bare W(110), reaction HfCp2Me2 → Hf(C5H5)2Me* + Me* (HfCp2Me2 = bis(cyclopentadienyl)dimethylhafnium) at a full inhibitor layer of acetic acid (bound by AcOH → C2H3O2* + ½ H2; 7.4 per nm²), 1.48 nm² cell
functional: rev-vdW-DF2//r2SCAN+rVV10
remark: not checked against measurements; from a constrained structure, not a true saddle
transition-state energy (relative to the separated reactants): 6.93 eV
activation barrier (from the adsorbed state): 7.34 eV
shift of the transition-state energy by the inhibitor (inhibited less uninhibited surface, each at its best site): 8.81 eV

a-Ta2O5 (4.7 OH/nm²), reaction O-H* + MoCl5 → O-MoCl4* + HCl at a full inhibitor layer of (dimethylamino)trimethylsilane (bound by SiMe3(NMe2) + H* → SiC3H9* + C2H7N; 3.9 per nm²), supercell area of 1.27 nm²
functional: r2SCAN+rVV10
remark: not checked against measurements; a surface atom is drawn up, over an unknown barrier; from a constrained structure, not a true saddle; one patch of a glass that a learned potential made; the slab has a lower form
transition-state energy (relative to the separated reactants): 3.60 eV
activation barrier (from the adsorbed state): 4.12 eV
shift of the transition-state energy by the inhibitor (inhibited less uninhibited surface, each at its best site): 5.75 eV

clean (100)-oriented TiN surface, reaction Ru(PhEt)(Et-chd) → Ru(PhEt)* + Et-chd* (Ru(PhEt)(Et-chd) = (1-ethyl-1,4-cyclohexadiene)(ethylbenzene)ruthenium) at a full inhibitor layer of aniline (bound by aniline → C6H6N* + ½ H2; 4.5 per nm²), less one molecule per cell,, supercell area of 1.78 nm²
functional: optB88-vdW//r2SCAN+rVV10
remark: not checked against measurements; a higher saddle may lie on the way; from a constrained structure, not a true saddle
transition-state energy (relative to the separated reactants): 1.46 eV
shift of the transition-state energy by the inhibitor (inhibited less uninhibited surface, each at its best site): 1.48 eV

methylated a-SiO2 (SiOCH model) with 2.8 Si-CH3 and 1.4 OH per nm², reaction [C2H3O2]* + Ru(EtCp)2 → EtCp* + [C2H3O2]Ru(EtCp) (Ru(EtCp)2 = bis(ethylcyclopentadienyl)ruthenium) at a full inhibitor layer of acetic acid (bound by AcOH + OH* → C2H3O2* + H2O; 0.7 per nm²), supercell area of 1.45 nm²
functional: optB88-vdW//r2SCAN+rVV10
remark: not checked against measurements; a higher saddle may lie on the way; from a constrained structure, not a true saddle; one patch of a glass that a learned potential made; the slab may have a lower form
transition-state energy (relative to the separated reactants): 2.06 eV
activation barrier (from the adsorbed state): 3.01 eV

a-HfO2 (6.7 OH/nm²), reaction O-H* + Hf(NMe2)4 → O-Hf(NMe2)3* + HNMe2 (Hf(NMe2)4 = tetrakis(dimethylamido)hafnium) at a full inhibitor layer of butylamine (bound by BuNH2 + OH* → C4H10N* + H2O; 4.2 per nm²), less one molecule per cell,, supercell area of 1.19 nm²
functional: ωB97M-V//r2SCAN+rVV10
remark: not checked against measurements; from a constrained structure, not a true saddle; one patch of a glass that a learned potential made; the top may be a constrained point on the way into the layer
transition-state energy (relative to the separated reactants): -0.52 eV
shift of the transition-state energy by the inhibitor (inhibited less uninhibited surface, each at its best site): 1.61 eV

amorphous Si3N4 with 4.3×10¹⁴ cm⁻² NH2 and 4.3×10¹⁴ cm⁻² NH, reaction N-[C6H12BO2]* + MoO2Cl2 → N-MoOCl2(O[C6H12BO2])* at a full inhibitor layer of pinacolborane (bound by HBpin + H* → BC6H12O2* + H2; 1.7 per nm²), supercell area of 1.16 nm²
functional: r2SCAN+rVV10
remark: not checked against measurements; its edge-sharing tetrahedra may be unusually reactive; one patch of a glass that a learned potential made; the slab has a lower form
transition-state energy (relative to the separated reactants): 0.59 eV
activation barrier (from the adsorbed state): 1.49 eV
reaction energy (from the separated reactants to the adsorbed products): -0.62 eV

bare molybdenum(110), reaction [C4H9S]* + Mo(NMe2)4 → NMe2* + [C4H9S]Mo(NMe2)3 (Mo(NMe2)4 = tetrakis(dimethylamido)molybdenum) at a full inhibitor layer of butanethiol (bound by BuSH → C4H9S* + ½ H2; 5.9 per nm²), less one molecule per cell,, supercell area of 1.54 nm²
functional: rev-vdW-DF2//r2SCAN+rVV10
remark: not checked against measurements; from a constrained structure, not a true saddle; its electronic state is in doubt
transition-state energy (relative to the separated reactants): 6.31 eV
activation barrier (from the adsorbed state): 6.85 eV

bare copper(111), reaction C5HF6O2* + H2 → Hhfac + H* at a full inhibitor layer of hexafluoroacetylacetone (enol) (bound by Hhfac → C5HO2F6* + ½ H2; 2.7 per nm²), supercell area of 1.48 nm²
functional: RPBE//r2SCAN+rVV10
remark: r2SCAN+rVV10 missed its lab check on layers' densities and losses; a lower path may exist
transition-state energy (relative to the separated reactants): 0.72 eV
largest barrier from a minimum on the path itself: 0.20 eV

hydrogenated amorphous silicon carbon nitride (SiCN:H) with 21 at.% H (model composition Si46N32C26H28), reaction Si-H + HF → Si-F + H2 of one molecule with one Si-H bond, avg. over 3 typical bond sites
functional: PBE0-D3(BJ) on r2SCAN+rVV10 geometries
remark: barely checked against measurements; the glass is a bond-switching model; this glass's gap and easiest reactions may be those of defects; probably about 0.2 eV too low, to judge by coupled cluster on molecules
transition-state energy (relative to the free gas and the empty glass): 1.23 eV
activation barrier (from the molecule's lowest state beside the bond): 1.86 eV

bare ruthenium(0001), reaction Ru(tmm)(CO)3 → C7H5O3Ru* + H* (by C-H scission; Ru(tmm)(CO)3 = tricarbonyl(trimethylenemethane)ruthenium) at a full inhibitor layer of butylphosphonic acid (bound by BuPO3H2 → PC4H10O3* + ½ H2; 5.7 per nm²), supercell area of 1.57 nm²
functional: rev-vdW-DF2//r2SCAN+rVV10
remark: not checked against measurements; a surface atom is drawn up, over an unknown barrier; from a constrained structure, not a true saddle; its electronic state is in doubt; the reference layer relaxed to a lower form
transition-state energy (relative to the separated reactants): 7.98 eV
activation barrier (from the adsorbed state): 8.31 eV
shift of the transition-state energy by the inhibitor (inhibited less uninhibited surface, each at its best site): 11.02 eV

a-Al2O3 (7.2 OH/nm²), reaction [C2H3O2]* + MoOF4 → F* + [C2H3O2]MoOF3* at a full inhibitor layer of acetic acid (bound by AcOH + OH* → C2H3O2* + H2O; 5.4 per nm²), less one molecule per cell,, supercell area of 1.11 nm²
functional: rev-vdW-DF2//r2SCAN+rVV10
remark: not checked against measurements; an unconfirmed saddle; one patch of a glass that a learned potential made; the reference layer relaxed to a lower form; the slab has a lower form
transition-state energy (relative to the separated reactants): -0.07 eV
activation barrier (from the adsorbed state): 0.79 eV

B-doped silica glass with B/Si = 4/15 (simulated as Si30B8O72), reaction B-O + H2O → B-OH + H-O of one molecule with one B-O bond, for one 1.37 Å B–O bond chosen for a low-energy transition state, attacked B bonded to 3 O, leaving O bonded to 1 B and 1 Si with a bond angle of 124°
functional: r2SCAN+rVV10
remark: barely checked against measurements; the glass is a bond-switching model; probably about 0.2 eV too low, to judge by coupled cluster on molecules
transition-state energy (relative to the free gas and the empty glass): 0.25 eV
activation barrier (from the molecule's lowest state beside the bond): 0.83 eV

a-Hf2Si2O5N2, reaction Si-N + NH3 → Si-NH2 + H-N of one molecule with one Si-N bond, one representative scissile bond of 1.69 Å making angles of 120° and 151° at N, first shells: 2 O and 2 N around the attacked Si, 3 Si around the leaving N
functional: r2SCAN+rVV10
remark: barely checked against measurements; a learned potential made the glass; other bonds change too; probably about 0.2 eV too low, to judge by coupled cluster on molecules; the search is unsure in glasses with a metal; the attacked bond doesn't fully break
transition-state energy (relative to the free gas and the empty glass): 2.22 eV

bare Co(0001), reaction [C6H5N]H* + Hf(NMe2)4 → [C6H5N]Hf(NMe2)3* + HNMe2 (Hf(NMe2)4 = tetrakis(dimethylamido)hafnium) at a full inhibitor layer of aniline (bound by aniline → C6H6N* + ½ H2; 2.0 per nm²), less one molecule per cell,, 1.47 nm² cell
functional: r2SCAN+rVV10
remark: not checked against measurements
transition-state energy (relative to the separated reactants): -0.82 eV
activation barrier (from the adsorbed state): 0.44 eV
reaction energy (from the separated reactants to the adsorbed products): -1.71 eV
reaction energy (from the separated reactants to the separated products): -1.11 eV

bare platinum(111), reaction [C2H5O]* + Ru(tmm)(CO)3 → [C2H5O]Ru(tmm)(CO)2* + CO (Ru(tmm)(CO)3 = tricarbonyl(trimethylenemethane)ruthenium) at a full inhibitor layer of ethanol (bound by EtOH → C2H5O* + ½ H2; 4.2 per nm²), less one molecule per cell,, supercell area of 1.67 nm²
functional: r2SCAN+rVV10
remark: not checked against measurements
transition-state energy (relative to the separated reactants): 0.93 eV
activation barrier (from the adsorbed state): 1.71 eV
reaction energy (from the separated reactants to the adsorbed products): 0.51 eV
reaction energy (from the separated reactants to the separated products): 0.67 eV

hydroxylated (-111) surface of monoclinic ZrO2, with 4.5 bridging OH groups per nm², reaction O-H* + SiMe2(NMe2)2 → O-SiMe2(NMe2)* + HNMe2 (SiMe2(NMe2)2 = bis(dimethylamino)dimethylsilane), supercell area of 1.33 nm²
functional: HSE06-D3(BJ)//r2SCAN+rVV10
remark: r2SCAN+rVV10 missed its lab check on barriers
transition-state energy (relative to the separated reactants): -0.69 eV

a-TiO2 (4.1 OH/nm²), reaction O-H* + HfCl4 → O-HfCl3* + HCl at a full inhibitor layer of pyridine (bound by pyridine + H* → C5H6N*; 1.4 per nm²), supercell area of 1.46 nm²
functional: r2SCAN+rVV10
remark: not checked against measurements; from a constrained structure, not a true saddle; includes a rearrangement of the surface; one patch of a glass that a learned potential made; the reference layer relaxed to a lower form
transition-state energy (relative to the separated reactants): -1.37 eV
activation barrier (from the adsorbed state): 0.28 eV
shift of the transition-state energy by the inhibitor (inhibited less uninhibited surface, each at its best site): 0.11 eV

F-terminated Si(111) with one F per top-layer Si atom, etch step (*Si)3SiF + FNO(g) → (*Si)2SiF2 + *Si(NO) (FNO breaking the Si-Si back bond), cell area 1.15 nm²
functional: r2SCAN+rVV10
remark: this method missed its lab check on barriers; a lower path may exist; a structure isn't fully relaxed; the path was followed in a higher electronic state
transition-state energy (relative to the separated reactants): -0.34 eV

7 at.% F-doped silica glass (SiOF) modeled as Si36F8O68, reaction Si-F + H2O → Si-OH + HF of one molecule with one Si-F bond, avg. over 3 typical bond sites
functional: PBE0-D3(BJ) on r2SCAN+rVV10 geometries
remark: barely checked against measurements; the glass is a bond-switching model; probably about 0.2 eV too low, to judge by coupled cluster on molecules
transition-state energy (relative to the free gas and the empty glass): 1.02 eV
activation barrier (from the molecule's lowest state beside the bond): 1.27 eV